Co4 Ga1 Ge3 (R3, #146) by GGA-PBEsol -> unit-cell parameter a 6.447 Å, unit-cell edge length c 8.011 Å, mass per unit volume 9.041 g/cm^3, ⟨dNN⟩ 2.358 Å, shortest Ga–X distance (X in the first shell) 2.412 Å, maximum first-shell Ga–neighbour separation r_max 2.822 Å
Eu1 Ge1 Pd2 (Pnma, #62) by PBE+U -> unit-cell parameter a 7.756 Å, b lattice parameter 7.098 Å, unit-cell edge length c 5.834 Å